1. CaMnP2O7 [P-1], chlorine incorporated on the oxygen sublattice (site 7 of 7), 1/28 substitution: HLE17 net spin magnetisation per cell 19 Bohr magnetons, largest local magnetic moment (spin contribution) 4.683 Bohr magnetons
2. AgZnPO4 [I-4]: SevenNet-0 (machine-learned potential) Hill shear modulus 17.59 GPa, E_Hill 48.62 GPa, elastic stiffness c11 98.39 GPa, elastic stiffness c12 54.42 GPa, elastic stiffness c13 60.59 GPa, elastic stiffness c33 74.38 GPa
3. La2Ni4AlP3 [P-4m2]: r2SCAN density of electronic states g(E) within roughly 0.4 eV on either side of the Fermi level 0.540 states/eV per atom
4. CsHg2GaTe4 [I222]: PBEsol E_f -0.4 eV per atom
5. Nb5SiAs2 [C2/c], neutral As-on-Si antisite, 32-atom cell: r2SCAN average outward displacement of the defect's nearest neighbors 0.033 Å, displacement d_max of the most displaced host atom 0.068 Å
6. Sc2NiAg [P4/mmm], neutral antisite silver on the scandium sublattice, 32-atom supercell, referenced to the pure elements: BEEF-vdW (remark: doubtful: it includes the strain energy of another functional's geometry) E_form 0.4 eV
7. Ga2BP3 (11-20) surface [P3m1], slab thickness = 5.4 Å: r2SCAN electron affinity 5.2 eV
8. FePd3Ag [C2/m]: PET-OMat-S (machine-learned potential) θ_D from elastic constants 267.6 K
9. Ba2CuAgF12 [C2/m]: r2SCAN density of electronic states g(E) within roughly 0.4 eV on either side of the Fermi level 0.508 states/eV per atom, mixing enthalpy with respect to C2/m BaAgF6 and C2/m BaCuF6 16.42 meV/atom
10. Cd7S2Se3Te2 [Cm]: HSE06 calculated largest gap near E_F 0.793 eV, calculated HOMO-LUMO gap 0.793 eV
11. IrPtSi4 [Fddd], gallium incorporated on the silicon sublattice, 1/16 substitution: r2SCAN substitution energy 0.0 eV
12. Ni2AlB2 [P2/m]: PBEsol volume per atom 9 Å^3/atom
13. NaSr3PbB3N6 [R-3m]: r2SCAN (remark: doubtful: the cell and its end members may not have kept one structure) mixing enthalpy with respect to Im-3m NaSr4B3N6 and Im-3m NaPb4B3N6 -8.969 meV/atom
14. Y3RuGa3Ge2 [P-62m]: LDA density of electronic states g(E) within roughly 0.2 eV on either side of the Fermi level 0.373 states/eV per atom
15. InGa3Se3S [R3m], neutral vacancy on the gallium sublattice (next to 1 Ga and 3 Se), 32-atom supercell, referenced to the pure elements: rVV10 E_form 2.6 eV
16. Sr2TeH2 [I4/mmm], iodine incorporated on the tellurium sublattice, 1/9 substitution: PBEsol calculated largest gap near E_F 1.514 eV, calculated HOMO-LUMO gap 0.000 eV
17. Al7As6Sb [Cm], Zn substituting for Al (site 5 of 7), 1 in 21: r2SCAN calculated largest gap near E_F 1.323 eV, calculated HOMO-LUMO gap 0.000 eV
18. Cd4HgSSe4 [Imm2], neutral vacancy on the selenium sublattice (site 3 of 4), cell size N_atoms = 30: HISS calculated largest gap near E_F 1.808 eV, calculated HOMO-LUMO gap 1.808 eV
19. zeta′-Au5Sn, cobalt incorporated on the tin sublattice, 1/4 substitution: HSE06 spin polarization near E_F -0.38 %, net spin magnetisation per cell 2.057 Bohr magnetons, largest local magnetic moment (spin contribution) 2.101 Bohr magnetons
20. Sn2Si6C7Ge [R3m], neutral vacancy on the tin sublattice (site 1 of 2), 48-atom supercell, referenced to the pure elements: r²SCAN+SOC (remark: doubtful: it includes the strain energy of another functional's geometry) E_form 4.2 eV
21. Sr3MnFeO7 [I4mm], nitrogen incorporated on the oxygen sublattice (next to 1 Fe and 1 Mn), 1/28 substitution: HSE06 density of electronic states g(E) within roughly 0.4 eV on either side of the Fermi level 0.059 states/eV per atom, spin polarization near E_F 80.90 %, largest local magnetic moment (spin contribution) 3.631 Bohr magnetons
22. TaSnS2Se2 [P-3m1], neutral vacancy on the tantalum sublattice, 24-atom supercell, referenced to the pure elements: rev-vdW-DF2 E_form 3.2 eV
23. Ti6CoCu (100) surface [I4/mmm], slab thickness = 4.2 Å: r2SCAN surface energy γ 1.8 J m⁻²
24. Pd3Nb6S16Br2 [Cm], close pair: r²SCAN+D3(BJ) a-axis length 12.06 Å, unit-cell parameter b 9.885 Å, cell length c 10.10 Å, closest separation of the Br atom pair 3.121 Å